Simulation summary

Crystal, Space group, Functional, Remark, Mixing enthalpy with respect to I-42m AgZn2AlO4 and I-42m AgZn2GaO4 [meV per atom]
Ag2Zn4AlGaO8, Amm2, PBEsol, doubtful: it relaxed to a cell whose proportions differ from the given one's by over 8%, 0.757